Compound, Space group, Functional, Remark, Highest zone-center phonon frequency [cm-1]
MoTaSiC3, #156, PET-OMat-S (machine-learned potential), without LO-TO splitting, 709